First-principles data

As1 Ga2 N1(11-20) surface (P3m1), film 3.6 angstroms in thickness by DFT (PBEsol) → γ_surf 0.2 J m-2
ordered Ga0.5Al0.5Sb0.25As0.75 (R3m) by DFT-LDA (remark: doubtful: the gap is so narrow that the bands may be inverted) → average electron effective mass 0.03 m_0
Co1 Mo1 Ni3 Si7 (R3m) by r2SCAN meta-GGA → DOS within ~0.4 eV of EF 0.402 states/eV per atom
As1 Cl1 Fe1(010) surface (Pmn2_1), film 5.7 angstroms in thickness by DFT (PBEsol) (remark: doubtful) → work function 4.8 eV
WTaS3Se (P3m1), neutral W vacancy, 24-atom cell, from the pure elements by r2SCAN+D3(BJ) → ΔEf 5.4 eV
Mg1 Se2 Sr1 (R-3m), (0001) biaxial strain ε = -1.5% (a {111} plane of the underlying cubic structure) by r2SCAN+D3(BJ) → calculated widest DOS gap near the Fermi level EF 2.715 eV, calculated highest occupied to lowest unoccupied eigenvalue gap 2.715 eV
Hf3 S5 Se1 (R3) by PBE+D3(BJ) → formation energy per atom -1.6 eV atom⁻¹
Mo1 Se3 Ta1 Te1 (P3m1), scandium substitutional on molybdenum (ScMo), 1 out of 4 by rVV10 → ΔE_sub -0.6 eV